Relaxed structures from a DFT study of these cases:
- a CuInP2S6-type monolayer of CuBiP2S6 in its polar form; the polar form is taken with its dipole pointing up
- a CuInP2S6-type monolayer of CuBiP2S6 at the transition state of uniform reversal with its dipole like the polar form's; the polar form is taken with its dipole pointing up
- a CuInP2S6-type monolayer of CuBiP2S6 at the transition state of uniform reversal with its dipole opposite to the polar form's; the polar form is taken with its dipole pointing up

They can include metastable forms, forms that only their symmetry keeps from distorting, and reference structures, such as a clean host or a free molecule. Many lattices were held, and may come from another functional.

A free-standing sheet (1 Bi, 1 Cu, 2 P and 6 S atoms), relaxed in r2SCAN+rVV10:
10
Lattice="5.4127 -3.125 0 5.4127 3.125 0 0 0 18" pbc="T T F"
S 5.186 -1.198 7.28
S 1.78 -0.767 7.278
S 3.857 1.966 7.279
P 0 0 7.831
Bi 7.217 0 8.725
P 0 0 10.086
Cu 3.609 0 10.359
S 7.075 -2.107 10.727
S 9.113 0.93 10.728
S 5.464 1.177 10.729

A free-standing sheet (1 Bi, 1 Cu, 2 P and 6 S atoms), relaxed in r2SCAN+rVV10:
10
Lattice="5.4127 -3.125 0 5.4127 3.125 0 0 0 18" pbc="T T F"
S 5.22 -1.174 7.347
S 1.785 -0.809 7.347
S 3.82 1.983 7.347
P 0 0 7.882
Cu 3.608 0 9
Bi 7.217 0 9
P 0 0 10.118
S 3.82 -1.983 10.653
S 1.785 0.809 10.653
S 5.22 1.174 10.653

A free-standing sheet (1 Bi, 1 Cu, 2 P and 6 S atoms), relaxed in r2SCAN+rVV10:
10
Lattice="5.4127 -3.125 0 5.4127 3.125 0 0 0 18" pbc="T T F"
S 5.182 -1.247 7.254
S 1.68 -0.872 7.286
S 3.74 1.899 7.436
P 5.36 3.074 7.881
Cu 4.201 0 9
Bi 7.176 0 9
P 5.36 -3.074 10.119
S 3.74 -1.899 10.564
S 1.68 0.872 10.714
S 5.182 1.247 10.746

A free-standing sheet (1 Bi, 1 Cu, 2 P and 6 S atoms), relaxed in r2SCAN+rVV10:
10
Lattice="5.4127 -3.125 0 5.4127 3.125 0 0 0 18" pbc="T T F"
S 5.297 -1.21 7.3
S 1.822 -0.85 7.322
S 3.86 1.957 7.373
P 0.037 -0.012 7.881
Cu 3.23 0 9
Bi 7.214 0 9
P 0.037 0.012 10.119
S 3.86 -1.957 10.627
S 1.822 0.85 10.678
S 5.297 1.21 10.7

A free-standing sheet (1 Bi, 1 Cu, 2 P and 6 S atoms), relaxed in r2SCAN+rVV10 while held at one point of the path of reversal:
10
Lattice="5.4127 -3.125 0 5.4127 3.125 0 0 0 18" pbc="T T F"
S 5.182 -1.247 7.269
S 1.68 -0.872 7.302
S 3.74 1.899 7.453
P 5.36 3.074 7.897
Cu 4.204 -0.004 9.016
Bi 7.176 0 9.015
P 5.36 -3.073 10.135
S 3.74 -1.898 10.579
S 1.68 0.873 10.731
S 5.181 1.247 10.762

A free-standing sheet (1 Bi, 1 Cu, 2 P and 6 S atoms), relaxed in PBEsol with the lattice free:
10
Lattice="5.3719 -3.1015 0 5.3719 3.1015 0 0 0 18" pbc="T T F"
S 5.092 -1.17 7.324
S 1.813 -0.724 7.324
S 3.839 1.893 7.324
P 0 0 7.854
Bi 7.163 0 8.738
P 0 0 10.106
Cu 3.581 0 10.388
S 7.032 -2.064 10.754
S 9.015 0.918 10.754
S 5.441 1.145 10.754

A free-standing sheet (1 Bi, 1 Cu, 2 P and 6 S atoms), relaxed in PBEsol:
10
Lattice="5.3719 -3.1015 0 5.3719 3.1015 0 0 0 18" pbc="T T F"
S 5.091 -1.168 7.29
S 1.812 -0.723 7.288
S 3.838 1.894 7.287
P 0 0 7.818
Bi 7.163 0 8.703
P 0 0 10.07
Cu 3.582 -0.001 10.353
S 7.032 -2.065 10.717
S 9.016 0.918 10.719
S 5.441 1.145 10.719

A free-standing sheet (1 Bi, 1 Cu, 2 P and 6 S atoms), relaxed in PBEsol:
10
Lattice="5.3719 -3.1015 0 5.3719 3.1015 0 0 0 18" pbc="T T F"
S 5.153 -1.142 7.358
S 1.807 -0.79 7.358
S 3.784 1.932 7.358
P 0 0 7.881
Cu 3.581 0 9
Bi 7.163 0 9
P 0 0 10.119
S 3.784 -1.932 10.642
S 1.807 0.79 10.642
S 5.153 1.142 10.642

A free-standing sheet (1 Bi, 1 Cu, 2 P and 6 S atoms), relaxed in PBEsol:
10
Lattice="5.3719 -3.1015 0 5.3719 3.1015 0 0 0 18" pbc="T T F"
S 5.125 -1.228 7.248
S 1.702 -0.859 7.295
S 3.702 1.839 7.457
P 5.319 3.043 7.881
Cu 4.168 0 9
Bi 7.112 0 9
P 5.319 -3.043 10.119
S 3.702 -1.839 10.543
S 1.702 0.859 10.705
S 5.125 1.228 10.752

A free-standing sheet (1 Bi, 1 Cu, 2 P and 6 S atoms), relaxed in PBEsol:
10
Lattice="5.3719 -3.1015 0 5.3719 3.1015 0 0 0 18" pbc="T T F"
S 5.231 -1.19 7.299
S 1.837 -0.841 7.325
S 3.82 1.891 7.403
P 0.037 -0.019 7.881
Cu 3.229 0 9
Bi 7.152 0 9
P 0.037 0.019 10.119
S 3.82 -1.891 10.597
S 1.837 0.841 10.675
S 5.231 1.19 10.701

A free-standing sheet (1 Bi, 1 Cu, 2 P and 6 S atoms), relaxed in PBEsol while held at one point of the path of reversal:
10
Lattice="5.3719 -3.1015 0 5.3719 3.1015 0 0 0 18" pbc="T T F"
S 5.125 -1.228 7.264
S 1.701 -0.859 7.31
S 3.702 1.839 7.473
P 5.319 3.043 7.897
Cu 4.168 -0.002 9.016
Bi 7.112 0 9.016
P 5.319 -3.043 10.135
S 3.702 -1.839 10.559
S 1.701 0.86 10.722
S 5.125 1.228 10.768

A free-standing sheet (1 Bi, 1 Cu, 2 P and 6 S atoms), relaxed in LDA with the lattice free:
10
Lattice="5.312 -3.0669 0 5.312 3.0669 0 0 0 18" pbc="T T F"
S 4.984 -1.145 7.346
S 1.829 -0.677 7.346
S 3.812 1.822 7.346
P 0 0 7.856
Bi 7.083 0 8.714
P 0 0 10.099
Cu 3.541 0 10.393
S 6.96 -2.021 10.74
S 8.894 0.904 10.74
S 5.394 1.117 10.74

A free-standing sheet (1 Bi, 1 Cu, 2 P and 6 S atoms), relaxed in LDA:
10
Lattice="5.312 -3.0669 0 5.312 3.0669 0 0 0 18" pbc="T T F"
S 4.983 -1.144 7.308
S 1.829 -0.676 7.306
S 3.812 1.823 7.305
P 0 0 7.817
Bi 7.083 -0.001 8.676
P 0 0 10.059
Cu 3.541 -0.001 10.353
S 6.96 -2.022 10.7
S 8.895 0.903 10.701
S 5.394 1.117 10.701

A free-standing sheet (1 Bi, 1 Cu, 2 P and 6 S atoms), relaxed in LDA:
10
Lattice="5.312 -3.0669 0 5.312 3.0669 0 0 0 18" pbc="T T F"
S 5.077 -1.115 7.369
S 1.808 -0.772 7.369
S 3.739 1.887 7.369
P 0 0 7.884
Cu 3.541 0 9
Bi 7.083 0 9
P 0 0 10.116
S 3.739 -1.887 10.631
S 1.808 0.772 10.631
S 5.077 1.115 10.631

A free-standing sheet (1 Bi, 1 Cu, 2 P and 6 S atoms), relaxed in LDA:
10
Lattice="5.312 -3.0669 0 5.312 3.0669 0 0 0 18" pbc="T T F"
S 5.05 -1.206 7.253
S 1.713 -0.836 7.311
S 3.659 1.796 7.469
P 5.263 3.008 7.884
Cu 4.099 0 9
Bi 7.028 0 9
P 5.263 -3.008 10.116
S 3.659 -1.796 10.531
S 1.713 0.836 10.689
S 5.05 1.206 10.747

A free-standing sheet (1 Bi, 1 Cu, 2 P and 6 S atoms), relaxed in LDA:
10
Lattice="5.312 -3.0669 0 5.312 3.0669 0 0 0 18" pbc="T T F"
S 5.132 -1.151 7.327
S 1.832 -0.811 7.342
S 3.77 1.852 7.406
P 0.029 -0.015 7.884
Cu 3.273 0 9
Bi 7.072 0 9
P 0.029 0.015 10.116
S 3.77 -1.852 10.594
S 1.832 0.811 10.658
S 5.132 1.151 10.673

A free-standing sheet (1 Bi, 1 Cu, 2 P and 6 S atoms), relaxed in LDA while held at one point of the path of reversal:
10
Lattice="5.312 -3.0669 0 5.312 3.0669 0 0 0 18" pbc="T T F"
S 5.05 -1.205 7.269
S 1.712 -0.836 7.326
S 3.659 1.796 7.486
P 5.263 3.008 7.9
Cu 4.1 -0.002 9.016
Bi 7.028 0 9.016
P 5.263 -3.008 10.133
S 3.659 -1.796 10.547
S 1.712 0.837 10.706
S 5.05 1.206 10.763
